Calculated properties

Task: estimate the r2SCAN shifted to the HSE06 gap + SOC result for bismuth metasilicate (C2/c).
Answer: refractive index at long wavelengths 2.17, electronic permittivity 4.72, refractive index at 589 nm 2.26, birefringence at long wavelengths 0.050, birefringence at 589 nm 0.055 and Abbe number 18

Task: estimate the r2SCAN+rVV10 shifted to the HSE06 gap result for Tl9GdTe6 (I4/m).
Answer: refractive index at long wavelengths 3.94, electronic permittivity 15.5, refractive index at 589 nm 5.23, birefringence at long wavelengths 0.057, birefringence at 589 nm 0.279 and onset of direct absorption at 1 per μm 1.41 eV